3C-SiC (F-43m), Al on Si's site next to B on C's site, in its lowest form at each charge
functional: hybrid DFT (HSE06)
remark: not checked against measurements
transition level above valence band (0/-1): 1.04 eV
pressure coefficient of the transition level's height above the valence band (0/-1): 1 meV/GPa
pressure coefficient of the transition level's depth below the conduction band (0/-1): -3 meV/GPa

α-Al2O3 (R-3c), Pt on Al's site, in its lowest form at each charge
functional: hybrid DFT (HSE06)
remark: not checked against measurements
transition level above valence band (+1/0): 4.11 eV
pressure coefficient of the transition level's height above the valence band (+1/0): 15 meV/GPa
pressure coefficient of the transition level's depth below the conduction band (+1/0): 36 meV/GPa